Computed values

Compound & Space group & System & Functional & Result \\
\hline
La4IrAsTe2 & P2/m & 193Ir Mössbauer spectrum & r2SCAN+rVV10 & electric quadrupole splitting at the iridium nucleus 6.87 mm/s; main component Vzz of the EFG tensor at Ir 43.7 ×10²¹ V/m²; iridium electric field gradient (EFG) asymmetry parameter 0.34 \\
intermetallic Ti₆IrHg & Pm3̄, no. 200 & 193Ir Mössbauer spectrum & r2SCAN & electric quadrupole splitting at the iridium nucleus 0.01 mm/s; main component Vzz of the EFG tensor at Ir 0.042 ×10²¹ V/m²; iridium electric field gradient (EFG) asymmetry parameter 0.00 \\
intermetallic Mg₃Ag₃Au₂ & Pmmm, no. 47 & 197Au Mössbauer spectrum & r2SCAN & electric quadrupole splitting at the gold nucleus -0.64 mm/s; main component Vzz of the EFG tensor at Au -5.83 ×10²¹ V/m²; gold electric field gradient (EFG) asymmetry parameter 0.43 \\
intermetallic FeNi₂Ir & P4/mmm, no. 123 & 193Ir Mössbauer spectrum & r2SCAN & electric quadrupole splitting at the iridium nucleus -0.43 mm/s; main component Vzz of the EFG tensor at Ir -2.79 ×10²¹ V/m²; iridium electric field gradient (EFG) asymmetry parameter 0.00 \\
intermetallic Sr₂IrGa₆ & P3̄m1, no. 164 & 193Ir Mössbauer spectrum & r2SCAN & electric quadrupole splitting at the iridium nucleus -1.18 mm/s; main component Vzz of the EFG tensor at Ir -7.64 ×10²¹ V/m²; iridium electric field gradient (EFG) asymmetry parameter 0.00 \\
Sc4Pt2AuZn & R-3m & 197Au Mössbauer spectrum & r2SCAN & electric quadrupole splitting at the gold nucleus 0.15 mm/s; main component Vzz of the EFG tensor at Au 1.41 ×10²¹ V/m²; gold electric field gradient (EFG) asymmetry parameter 0.00 \\
SrIrSbO6 & P-31c & 193Ir Mössbauer spectrum & r2SCAN & electric quadrupole splitting at the iridium nucleus -4.77 mm/s; main component Vzz of the EFG tensor at Ir -30.9 ×10²¹ V/m²; iridium electric field gradient (EFG) asymmetry parameter 0.00 \\
RbMnAuS2 & Cmme & 197Au Mössbauer spectrum & r2SCAN+rVV10 & electric quadrupole splitting at the gold nucleus -5.25 mm/s; main component Vzz of the EFG tensor at Au -46.1 ×10²¹ V/m²; gold electric field gradient (EFG) asymmetry parameter 0.67 \\